DFT results

transition-state theory on optB88-vdW//r2SCAN+rVV10 run on amorphous Al2O3 with 7.2 OH per nm², MoF6 adsorbed on a full inhibitor layer of ethanol (bound by EtOH + OH* → C2H5O* + H2O; 5.4 per nm²), 1.11 nm² cell, gas at 10 Pa (remark: not checked against measurements; one patch of a glass that a learned potential made; the adsorbed precursor has a lower state, perhaps behind a barrier; the slab has a lower form; with estimated vibrations) finished: lg θeq for molecular adsorption at 400 °C, with no reactions considered = -10.2
PBE0-D3(BJ) run on gas-phase reaction Fe(C6H6)(chd) → Fe(chd) + C6H6, chd: 1,3-cyclohexadiene (remark: not checked against measurements) finished: DH_298 (bond dissociation enthalpy) = 179.5 kJ/mol, entropy change of the reaction at 298 K and 1 bar = 205 J/(mol K)
HSE06 on r2SCAN geometries run on amorphous ternary oxide containing indium and zinc in a mole ratio of 5 to 1, In atom (bonded to 5 O at 2.04 to 2.32 Å), defect-free, melt-quenched sample 2 (remark: such values missed their lab check, which had only other elements; a learned potential made the glass) finished: ¹¹⁵In quadrupolar coupling constant C_Q = 171 MHz
binary-encounter-Bethe (BEB) theory on Hartree-Fock orbitals with an ωB97M-V threshold run on gaseous AlCl2(NEt2), name: dichloro(diethylamido)aluminium (remark: not checked against measurements) finished: total electron-impact ionization cross section at 10 eV = 0.217 Å², total electron-impact ionization cross section at 12 eV = 0.538 Å², total electron-impact ionization cross section at 15 eV = 2.20 Å², total electron-impact ionization cross section at 20 eV = 7.02 Å², total electron-impact ionization cross section at 30 eV = 14.0 Å², total electron-impact ionization cross section at 50 eV = 19.8 Å²
PBE0-D3(BJ) on r2SCAN+rVV10 geometries run on a-SiC:H with 42 at.% H (modeled as Si40C44H60), one triplet O2 molecule, at the bottleneck in one periodic cell, closest contact 2.11 Å between O of the gas and H of the glass, opening centred 1.46 Å from the nearest atom of the undisturbed structure (remark: not checked against measurements; the glass is a bond-switching model; the search can miss sites where the gas takes an electron or reacts; the gas is partly an ion, which semilocal DFT favours; another electronic state may be lower) finished: activation energy for permeation, from the gas phase to the top of the easiest path through the glass = 1.79 eV, percolation barrier for diffusion through the glass, measured from the deepest site = 1.51 eV
optB88-vdW//rev-vdW-DF2 run on CH3C(CH)CH* → CH3CCH* + CH* on Al/Ir-terminated IrAl(110) (remark: not checked against measurements) finished: energy change of the surface reaction, each species adsorbed on its own = 0.21 eV
HSE06 run on oxygen vacancy in amorphous In–Zn–O (In:Zn = 1:3), average over 6 sites, each O site surrounded by 2 In + 2 Zn (remark: a learned potential made the glass; not checked against measurements; the RPA puts such levels lower in energy; leaves out sites that trap nothing; some of its traps are shallow in r2SCAN, and may ionise in a larger cell) finished: (+2/0) charge transition level below the conduction band minimum, after any downhill hop in each charge state = -0.22 eV
HSE06 run on near-interface oxygen vacancy in a-Al2O3/a-InGa3Zn2O8, 0.7 Å into the amorphous Al2O3 from interface 1, total charge 0, reaction: the O vacancy + H2 → 2 H on its cations (remark: one path at one site in one model; not checked against measurements) finished: reverse activation energy = 2.13 eV
RPBE run on rock-salt titanium(IV) carbide (#225), He_i defect, lowest-energy state along the hop path (remark: not checked against measurements) finished: lowest principal elastic dipole moment (positive sign: defect expands the lattice) = 8.5 eV, median of the three elastic dipole tensor eigenvalues (positive when the crystal tends to expand) = 10.9 eV, highest principal component of the elastic dipole tensor, P_max (positive for expansion of the host) = 10.9 eV
LAK on r2SCAN geometries run on amorphous In-Ga-Zn-O (In:Ga:Zn = 1:3:6), O vacancy holding one H (charge 0; as H on metal; the missing O was bonded to 2 In, 1 Ga and 1 Zn; nearest metals In at 1.9 Å, Zn at 2.0 Å, Ga at 2.6 Å, In at 2.6 Å and Zn at 3.0 Å) (remark: not checked against measurements; a learned potential made the glass; this form is never the stable one in HSE06) finished: standard deviation of the full EPR spectrum due to In, Ga and H hyperfine splittings = 109.9 mT, second-moment width √M2 of the full In, Ga and H ESR hyperfine envelope omitting the nucleus with the largest share of M2 = 9.7 mT, participation ratio (PR) of the spin density as a fraction of a roughly 150-atom cell = 0.036
ωB97M-V//ωB97X-D3(BJ) run on gas-phase DI process e⁻ + SiF2(NiPr2) → 2e⁻ + SiF2⁺ + NiPr2 (remark: not checked against measurements) finished: thermochemical threshold at 0 K = 12.61 eV
CCSD(T)//ωB97X-D3(BJ) run on loss of Cl⁻ from GaCl3(CO) on gas-phase electron attachment to leave neutral GaCl2(CO) (remark: not checked against measurements) finished: thermochemical threshold at 0 K = 0.80 eV
r2SCAN+rVV10//rev-vdW-DF2 run on reaction 4 Ti(CH3)Cl3(g) + 5/2 [AlH(CH3)2]2(g) → TiAl2(s) + 3 TiCl4(g) + 3 Al(CH3)3(g) + 5 CH4(g) (remark: this method missed its lab check, putting depositions too far uphill) finished: ΔE_elec of reaction = -2.85 eV, thermodynamic driving force as ΔG of reaction at 200 °C, each gas at 1 bar = -4.85 eV, thermodynamic driving force as ΔG of reaction at 300 °C, each gas at 1 bar = -5.32 eV, thermodynamic driving force as ΔG of reaction at 400 °C, each gas at 1 bar = -5.77 eV
RPBE run on N_i at the Σ5 (210)[001] STGB of CsCl-type NiAl, A = 0.73 nm² per solute (remark: not checked against measurements) finished: segregation energy at the most stable site, relative to an interstitial site in bulk NiAl (negative = favourable) = -1.63 eV
r2SCAN run on amorphous form of Ga2O3, O atom (bonded to 3 Ga; 3.63 Å from the defect) at interstitial H (charge -1; as a hydroxyl; nearest metals Ga at 2.2 Å, Ga at 2.7 Å, Ga at 3.0 Å, Ga at 3.2 Å and Ga at 3.3 Å) (remark: not checked against measurements; a learned potential made the glass; metals trap two of the electrons, and in HSE06 such forms are almost never as stable as charge +1; includes a lasting rearrangement of the glass; without the cell's charged background, about 0.2 eV higher per unit of positive charge; with the core hole its sign may differ) finished: O 1s BE shift (initial state only) vs. mean O BE of the defect-free film = 0.31 eV, initial-state chemical shift of the O 1s XPS binding energy from the same atom's defect-free value = 0.34 eV
PBEsol ΔSCF on r2SCAN+rVV10 geometries run on clean Si(100)-p(2×2) surface with asymmetric dimers, C atom (in C2H5; bonded to 2 H and C, and to Si of the surface) of reacted GaEt3 (split into C4H10Ga (on Si) and C2H5 (on Si)), adsorbed at an areal density of 0.85/nm² (remark: its lab check passed, but had no case like this; other products may be lower) finished: C 1s BE (vs. E_vac of the adsorbate-free surface, one-point calibration to experiment) = 289.22 eV